the aqueous cleavage of the Si-N bond of Si(NH2)3-NH2 (a cluster model of silicon nitride) by acetic acid, 3 further explicit waters, etchant at 1 mol/L, an alternative to the lowest path found, associative path by LC-ωPBE-D3(BJ)/SMD//B3LYP-D4 (remark: this method missed its lab check; ωB97M-V's Si-N barriers are far below those from measured etch rates) → effective activation Gibbs energy at 25 °C (maximum rise above the lowest preceding minimum, reactants included) 23.3 kJ/mol